Computed values

With r2SCAN+rVV10, we obtain for the reaction O-H* + Ta(NMe2)5 → O-Ta(NMe2)4* + HNMe2 (first ligand exchange) on a-SiO₂ slab with a surface OH concentration of 4.1 per nm² (1.45 nm² cell) (remark: one patch of a glass that a learned potential made) a highest occupied level of the slab (before the step, relative to vacuum) of -8.14 eV, a lowest unoccupied level of the slab (before the step, relative to vacuum) of -1.94 eV and a change in the cell's outward dipole (at the transition state, from the surface before the step) of 0.92 e Å.